At the PET-OMAD-S (machine-learned potential) level, a (010)-oriented surface of ordered Sc2S0.5Te2.5 (C2/m) (7.8 Å thick film) shows an E_surf of 0.60 J/m^2.

According to PET-OMat-S+D3(BJ) (machine-learned potential), an Y dopant on a Ca site (YCa) (8-fold site) in Ca4IrO6 (R-3c) (sublattice concentration 1/16) has a substitution energy E_sub of -1.93 eV.